Simulation summary

Crystal & Space group & Theory & Reflectance (450 nm) [%] & Reflectance (550 nm) [%] & Reflectance (633 nm) [%] & Reflectance (650 nm) [%] \\
\hline
orthorhombic BaAu$_{3}$In & Cmcm & r²SCAN & 55 & 70 & 67 & 66 \\
tetragonal TiCrGe & I4/mmm & r²SCAN & 45 & 50 & 57 & 57 \\
tetragonal CaTiIr$_{2}$Ge & I$\bar{4}$m2 & r²SCAN & 53 & 48 & 41 & 39 \\
orthorhombic Sr$_{2}$Rh$_{5}$Ge$_{4}$ & Fmmm & r²SCAN & 41 & 50 & 53 & 54 \\